Calculated properties

PBEsol on r2SCAN+rVV10 geometries predicts that a substrate-free ZrO2 film with a thickness of 7 cation layers, cut parallel to the (001) plane of the polar Pca21 crystal (c as the polar axis, unpassivated, surface polarity assigned as cleaved) (remark: not checked against measurements; the film left that phase as it relaxed, and what it became depends on the search) has a vacuum level at the polarization's positive face minus that at its negative face of 0.02 eV.